compound & space group & case & functional & remark & result & measured \\
\hline
Li2FeCoO4 & R-3m & Mg substituting for Li, 1 in 8 & DFT (PBEsol) & - & cell parameter a 2.826 Å; c 28.13 Å; ⟨d⟩ from the doped site to its 6 NNs 2.038 Å; lattice volume change on a per-atom basis 2.432 % & - \\
orthorhombic SrCa$_{2}$MgPb$_{2}$ & Pmn2$_{1}$, no. 31 & (100) surface, slab thickness = 7.6 Å & DFT (PBE) & - & valence band maximum below the vacuum level 3.43 eV & - \\
rhombohedral BAlSb$_{2}$ & R3m, no. 160 & (11-20) surface, slab thickness = 8.1 Å & DFT (r2SCAN) & - & valence band maximum below the vacuum level 4.94 eV & - \\
trigonal In$_{6}$PSb$_{5}$ & P-3m1, no. 164 & point defect Sn$_\text{Sb}$ (site 2 of 3), doped with 20% tin & PW91 & doubtful: the k-mesh, or the interpolation on it, may be too coarse & DOS within ~0.4 eV of E$_{F}$ 0.546 states/eV per atom & - \\
tetradymite-type Bi$_{2}$Se$_{2}$Te & - & - & PBE+D3(BJ) & - & cell parameter a 4.231 Å; c 28.81 Å & a = 4.183, c = 29.137 Å (tetradymite-type) \\
ZnS & - & film with its surfaces parallel to the (10-10) planes, t ≈ 13 Å, outermost S atoms replaced with O & DFT (PBEsol) & - & calculated E$_{g}$ (direct) 1.519 eV & - \\
orthorhombic AuBeSb & Cmc2$_{1}$, no. 36 & point defect Be$_\text{Au}^{×}$, 24-atom simulation cell, with respect to the elemental phases & MS2 & doubtful: it includes the strain energy of another functional's geometry & E$_{form}$ 1.36 eV & - \\
cubic NiAs$_{2}$ & - & - & DFT (PBEsol) & - & E$_{form}$ -0.29 eV/atom & - \\
rhombohedral Y$_{2}$AlN$_{3}$ & R3, no. 146 & - & DFT (PBEsol) & - & E$_{form}$ -1.47 eV/atom & - \\
beta-AgBiSe$_{2}$ & - & point defect Va$_\text{Bi}^{×}$, 28-atom supercell & DFT (PBEsol) & - & average outward movement of the atoms coordinating the defect site 0.212 Å; maximum host-atom displacement 0.256 Å & - \\
orthorhombic SnHfGeSiO$_{8}$ & Pmmm, no. 47 & - & DFT (PBE) & - & hole effective mass m$_{h}$* harmonically averaged over directions 1.991 mₑ; isotropic shear modulus μ (Hill approximation) 101.9 GPa; Young's modulus (Voigt–Reuss–Hill average) 261.7 GPa; highest zone-center phonon frequency of the computed cell 867.9 cm-1; Poisson's ratio from the Hill-averaged bulk and shear moduli 0.284; longitudinal sound speed in the polycrystalline material 7.125 km s⁻¹ & - \\
alpha-quartz GeO2 & P3221 & (0001) surface, 7.7 Å film & optB88-vdW & - & electron affinity (EA) 5.93 eV & - \\
triclinic HfTiCl$_{8}$ & P-1, no. 2 & - & DFT-LDA & doubtful: it includes the strain energy of another functional's geometry & E$_{form}$ -1.91 eV/atom & - \\
monoclinic AuLiTe$_{4}$ & P2/c, no. 13 & (010) surface, slab thickness = 13.1 Å & PET-OMat-S+D3(BJ) (machine-learned potential) & - & surface energy γ 0.49 J m-2 & - \\
tetragonal AgAl$_{3}$ & P4/mmm, no. 123 & point defect Si$_\text{Al}$ (next to 4 Ag and 8 Al), 4.17% Si-doped, under -1% (001) epitaxial strain & DFT (PBE) & - & cell parameter a 2.860 Å; c 8.065 Å; ⟨d⟩ from the doped site to its 12 NNs 2.854 Å; lattice volume change on a per-atom basis 0.193 % & - \\
tetragonal Al$_{5}$P$_{2}$As$_{3}$ & I-4m2, no. 119 & - & DFT (r2SCAN) & - & hole effective mass m$_{h}$* harmonically averaged over directions 0.336 mₑ & - \\
hexagonal Sc$_{2}$AgGeN$_{4}$ & P-6m2, no. 187 & - & DFT (PBEsol) & - & cell parameter a 3.592 Å; c 9.138 Å & - \\
rhombohedral MgCd$_{3}$SSe$_{3}$ & R3m, no. 160 & (11-20) surface, slab thickness = 10.6 Å & DFT (PBEsol) & - & valence band maximum below the vacuum level 5.85 eV & - \\
orthorhombic CoNi$_{2}$Cu & Pmm2, no. 25 & (110) surface, slab thickness = 6.0 Å & DFT (PBEsol) & - & surface energy γ 2.14 J m-2 & - \\
rhombohedral CrF$_{3}$ & R-3c, no. 167 & point defect Zn$_\text{Cr}$, 1/8 substitution & PBEsol+U & - & total spin moment m$_{s}$ of the cell 20 μ_B; highest spin moment of any atom 2.874 μ_B & - \\
Ge7Si & C2/m & (001) surface, 8.0 Å film, hydrogen-capped & HSE06@PBE & - & calculated E$_{g}$ (direct) 1.780 eV & - \\
tetragonal Sr$_{2}$HfTiO$_{6}$ & I4/m, no. 87 & point defect N$_\text{O}$ (6-fold site), doped with 8.33% nitrogen & DFT (PBEsol) & - & cell parameter a 5.601 Å; c 8.120 Å; ⟨d⟩ from the doped site to its 2 NNs 2.045 Å; lattice volume change on a per-atom basis 0.984 % & - \\
rhombohedral Nb$_{4}$C$_{3}$ & R3m, no. 160 & (11-20) surface, slab thickness = 6.2 Å & MACE-MPA-0 (machine-learned potential) & - & surface energy γ 2.63 J m-2 & - \\
orthorhombic ReCoP & Pnma, no. 62 & (001) surface, slab thickness = 10.1 Å & DFT (PBE) & - & mean nearest-neighbor separation 2.220 Å; distance between the top and bottom atomic planes of the slab 8.690 Å; minimum interatomic distance 2.121 Å & - \\